{"formula": "monoclinic SnPbSSe", "sg": "Pm, monoclinic", "case": "nanosheet, 2 ML", "xc": "DFT (r2SCAN)", "remark": "doubtful", "E_vac − E_VBM [eV]": 5.15}
{"formula": "rhombohedral In2Mg2Ca2Ba", "sg": "R-3m, rhombohedral", "case": "Sn dopant on an In site, substituted fraction x = 1/8", "xc": "r2SCAN+SOC", "ΔE_sub [eV]": -0.70}
{"formula": "triclinic AlPd3Cu3La2", "sg": "P1, triclinic", "xc": "PET-OMat-S (machine-learned potential)", "θD^el [K]": 214.9}
{"formula": "tetragonal InAlSc4Si4", "sg": "P4/m, tetragonal", "xc": "DFT-LDA", "average DOS within approximately ±0.4 eV of the Fermi level [states/eV per atom]": 0.385}
{"formula": "triclinic Al4Zn4Ag3", "sg": "P-1, triclinic", "xc": "DFT (r2SCAN)", "lattice parameter along the a axis [Å]": 4.970, "b lattice parameter [Å]": 6.244, "lattice parameter c [Å]": 6.362, "ρ_calc [g/cm^3]": 6.659, "average nearest-neighbor distance [Å]": 2.708, "minimum interatomic distance [Å]": 2.665}
{"formula": "tetragonal AlIn4P4Sb", "sg": "I-4m2, tetragonal", "xc": "PET-OMat-S (machine-learned potential)", "bulk modulus B [GPa]": 56}
{"formula": "monoclinic Ag2Pt4SeS5", "sg": "Cm, monoclinic", "xc": "hybrid DFT (HSE06)", "orientationally averaged effective hole mass (harmonic average) [m_e]": 0.778, "alloy formation enthalpy from the P-3m1 parent compounds Pt2AgSe3 and Pt2AgS3 [meV per atom]": 3.432}
{"formula": "hexagonal CuAgO2", "sg": "P6_3/mmc, hexagonal", "case": "Zn dopant on a Cu site, substituted fraction x = 1/8", "xc": "hybrid DFT (HSE06)", "average DOS within approximately ±0.4 eV of the Fermi level [states/eV per atom]": 0.106, "spin polarisation in the vicinity of the Fermi level [%]": -24.66, "net spin magnetisation per cell [μ_B]": 15, "largest local spin magnetic moment μ_spin [μ_B]": 1.068}